Computed values

formula  symmetry  case  theory  remark  result
Sn₂Nb  Fddd, No. 70  (011) facet, top layer Sn, then Nb, Sn, Sn and Nb  r2SCAN  -  average surface stress (fxx + fyy)/2 (positive in tension) 1.3 N/m
Ti₅Te₄  I4/m, No. 87  (100) facet, top layer Te, then Ti  r2SCAN  -  Δz of surface Te (positive away from the slab center) -0.01 Å
caesium tetrachlorogallate  Pnma, No. 62  (100) facet, top layer Cl, then Cs, from the bulk band edges  r²SCAN+rVV10  -  conduction band minimum below the vacuum level 2.20 eV
Cu₂Lu₂O₅  Pna2₁, No. 33  (100) facet, top layer half a layer of O, then Cu, Lu, half a layer of O, O, 2 O, Lu, Cu, Cu, Lu, 2 O, O, 2 O, Lu, Cu, Cu, Lu, 2 O, O, 2 O, Lu, Cu, Cu, Lu, 2 O and O  r2SCAN  -  offset of the empty surface band minimum below the bulk CBM 0.57 eV; average surface stress (fxx + fyy)/2 (positive in tension) 0.3 N/m
iridium(III) fluoride  R-3c, No. 167  (0001) facet, top layer half a layer of Ir, then 3 F, from the bulk band edges  r2SCAN  -  conduction band minimum below the vacuum level 5.57 eV
ErKTe₂  R-3m, No. 166  (10-11) facet, top layer half a layer of K, then Te, from the bulk band edges  HSE06  4f levels left out  IP 4.56 eV
Bi7Ta3O18  P1  Co on Ta's site, site 1a at 0.19 0.84 0.19  r²SCAN with HSE06 band edges  further charges may be stable  charge-state transition level (-/0) referenced to the VBM 0.12 eV; charge-state transition level (-/0) under the CBM 3.55 eV; charge-state transition level (2-/-) referenced to the VBM 0.91 eV; charge-state transition level (2-/-) under the CBM 2.75 eV; charge-state transition level (3-/2-) referenced to the VBM 1.94 eV; charge-state transition level (3-/2-) under the CBM 1.73 eV
Pt₃Ni  P6₃/mmc, No. 194  (10-10) facet, top layer 2 Pt, then NiPt  r2SCAN  -  Δz of surface Pt (positive away from the slab center) -0.25 Å